Calculated properties

When CHCHCHCHCHCC* → CCHCHCHCHCC* + H* on Mo(110) is calculated with harmonic transition-state theory on RPBE//rev-vdW-DF2, the log10 of the forward rate constant in s⁻¹ at 200 °C is 7.9, the log10 of the forward rate constant in s⁻¹ at 300 °C is 8.8, the log10 of the forward rate constant in s⁻¹ at 400 °C is 9.4 and the log10 of the reverse rate coefficient in s⁻¹ per surface site at 300 °C, for unit coverages of the reacting species is 5.4. When bond cleavage in adsorbed SiH2F yielding SiH2* + F* on the Mo/Si termination of tetragonal MoSi2(110) is calculated with harmonic transition-state theory on RPBE//rev-vdW-DF2, the log10 of the forward rate constant in s⁻¹ at 200 °C is 4.1, the log10 of the forward rate constant in s⁻¹ at 300 °C is 5.7, the log10 of the forward rate constant in s⁻¹ at 400 °C is 6.9 and the log10 of the reverse rate coefficient in s⁻¹ per surface site at 300 °C, for unit coverages of the reacting species is 7.1. We ran harmonic transition-state theory on RPBE//rev-vdW-DF2 on NH3* → NH2* + H* on Rh(111) precovered with 7.9 NH/nm² (A = 1.01 nm²) (remark: the layer rearranges into a higher form than its reference, and a lower one may exist) and found that its log10 of the forward rate constant in s⁻¹ at 200 °C is -5.9, its log10 of the forward rate constant in s⁻¹ at 300 °C is -3.0, its log10 of the forward rate constant in s⁻¹ at 400 °C is -0.9, its log10 of the reverse rate coefficient in s⁻¹ per surface site at 300 °C, for unit coverages of the reacting species is 12.2 and its log10 γ (reaction probability per gas-phase collision with the surface, no blocking by the layer, 300 °C) is -17.2. When the reaction Al(acac)(CH3)* → Al(acac)* + CH3* on Ru(0001) (acac: acetylacetonate) is calculated with harmonic transition-state theory on RPBE//rev-vdW-DF2, the log10 of the forward rate constant in s⁻¹ at 200 °C is 3.6, the log10 of the forward rate constant in s⁻¹ at 300 °C is 5.2, the log10 of the forward rate constant in s⁻¹ at 400 °C is 6.3 and the log10 of the reverse rate coefficient in s⁻¹ per surface site at 300 °C, for unit coverages of the reacting species is 10.9. We ran harmonic transition-state theory on RPBE//rev-vdW-DF2 on splitting of CH3C(C)CH* into CH3CC* and CH* on Al-terminated γ-TiAl(110) and found that its log10 of the forward rate constant in s⁻¹ at 200 °C is 5.0, its log10 of the forward rate constant in s⁻¹ at 300 °C is 6.3, its log10 of the forward rate constant in s⁻¹ at 400 °C is 7.3 and its log10 of the reverse rate coefficient in s⁻¹ per surface site at 300 °C, for unit coverages of the reacting species is 4.1. When cyclo[CCH(O)CH2CH2CCHCH2CH2]* + O* → cyclo[CCH(O)CH2CH2CCHCH2CH]* + OH* on Ir(111) is calculated with harmonic transition-state theory on rev-vdW-DF2 (remark: this method missed its lab check on barriers), the log10(k_f/s⁻¹) at 200 °C, per site at unit coverages is 4.3, the log10(k_f/s⁻¹) at 300 °C, per site at unit coverages is 5.9, the log10(k_f/s⁻¹) at 400 °C, per site at unit coverages is 7.0 and the log10 of the reverse rate coefficient in s⁻¹ per surface site at 300 °C, for unit coverages of the reacting species is 2.6. We ran harmonic transition-state theory on rev-vdW-DF2 on the reaction Zn(dmap)* → Zn* + dmap* on Cu(111) (dmap: 1-dimethylamino-2-propoxide) (remark: this method missed its lab check on barriers) and found that its log10 of the forward rate constant in s⁻¹ at 200 °C is 5.2, its log10 of the forward rate constant in s⁻¹ at 300 °C is 6.5, its log10 of the forward rate constant in s⁻¹ at 400 °C is 7.4 and its log10 of the reverse rate coefficient in s⁻¹ per surface site at 300 °C, for unit coverages of the reacting species is 9.5.